{"formula": "ordered Sr0.5Ca0.5B6", "sg": "P4/mmm", "xc": "DFT-r2SCAN", "CIELAB lightness": 62, "CIE a*": -2, "CIE 1976 b* coordinate": -5, "chroma C*": 6}
{"formula": "Ca3Cu2O4Br2", "sg": "I4/mmm", "xc": "r²SCAN+rVV10", "density of states effective mass for electrons [mₑ]": 3.1, "conduction band effective density of states N_c at room temperature [cm^-3]": 1.4e+20, "ΔE to next CB (same spin) [eV]": 0.00, "hole mass [mₑ]": 0.51, "DOS effective mass m*_DOS (holes) [mₑ]": 2.9, "valence-band effective DOS at room temperature [cm^-3]": 1.2e+20}
{"formula": "WCo2Rh", "sg": "Amm2", "xc": "DFT-r2SCAN", "formation energy from the elements [eV atom⁻¹]": -0.01}
{"formula": "Mn2HfF8", "sg": "C2/m", "xc": "r²SCAN+U", "elastic modulus c11 [GPa]": 128, "elastic modulus c12 [GPa]": 23.7, "elastic modulus c13 [GPa]": 44.4, "elastic modulus c22 [GPa]": 161, "elastic modulus c23 [GPa]": 45.7, "elastic modulus c33 [GPa]": 88.3}
{"formula": "TaNbCu2Al2", "sg": "Amm2", "xc": "DFT-r2SCAN", "ħω_p [eV]": 2.28, "root-mean-square Fermi velocity [×10⁵ m/s]": 2.49, "ρλ [×10⁻¹⁶ Ω m²]": 27.7, "minimum unscreened plasma frequency [eV]": 1.93, "maximum plasma energy ħω_p [eV]": 2.84, "ρ_0λ along the best axis [×10⁻¹⁶ Ω m²]": 19.6}
{"formula": "Rb3TlTe2", "sg": "Ibam", "xc": "r²SCAN+rVV10", "electron effective mass along the b axis [mₑ]": 0.74, "conduction-band effective mass along c [mₑ]": 0.80, "electron effective mass along a [mₑ]": 2.4}
{"formula": "YMg4Ni", "sg": "Pmma", "xc": "DFT-r2SCAN", "Fermi-level density of states [per eV per atom]": 0.50}
{"formula": "HfTiN", "sg": "P3m1", "xc": "DFT-r2SCAN", "net spin moment with SOC [μB per formula unit]": 0.24}